SevenNet-l3i5 (machine-learned potential) predicts that Ga3AlAs2Sb2 (#8) has a lowest q = 0 optical phonon frequency ν_opt (minus sign if imaginary) of 53.70 cm-1.
GGA-PBEsol predicts that Ca4In3 (#148) has a lowest q = 0 optical phonon frequency ν_opt (minus sign if imaginary) of 41.93 cm-1.
PET-OMAD-S (machine-learned potential) gives Au3InSbBi (#11) (remark: doubtful: it relaxed to a cell whose proportions differ from the given one's by over 8%) a lowest q = 0 optical phonon frequency ν_opt (minus sign if imaginary) of 25.33 cm-1.
GGA-PBEsol gives Ag2CdGeSeTe3 (#8) a lowest q = 0 optical phonon frequency ν_opt (minus sign if imaginary) of 27.30 cm-1.
GGA-PBEsol gives Co3NiSiGe (#31) a lowest q = 0 optical phonon frequency ν_opt (minus sign if imaginary) of 119.1 cm-1.
PET-OMat-S (machine-learned potential) gives InGa2As2Sb (Cm) a lowest q = 0 optical phonon frequency ν_opt (minus sign if imaginary) of 54.23 cm-1.
PET-MAD-S 1.6 (machine-learned potential) predicts that YAgSSe (#4) has a lowest q = 0 optical phonon frequency ν_opt (minus sign if imaginary) of 33.66 cm-1.
MACE-MPA-0 (machine-learned potential) predicts that AgCu2 (#151) has a lowest q = 0 optical phonon frequency ν_opt (minus sign if imaginary) of 64.47 cm-1.
PET-MAD-S 1.6+D3(BJ) (machine-learned potential) predicts that SrBiBS4 (C2/m) has a lowest q = 0 optical phonon frequency ν_opt (minus sign if imaginary) of -31.53 cm-1.
GGA-PBEsol gives CrMn2Ga (#123) (remark: doubtful) a lowest q = 0 optical phonon frequency ν_opt (minus sign if imaginary) of 50.80 cm-1.
MACE-MPA-0 (machine-learned potential) gives In2BiO5 (#15) a lowest q = 0 optical phonon frequency ν_opt (minus sign if imaginary) of 74.40 cm-1.
PET-OMAD-S (machine-learned potential) gives Cs3Ag2Cl3Br2 (#139) a lowest q = 0 optical phonon frequency ν_opt (minus sign if imaginary) of 18.23 cm-1.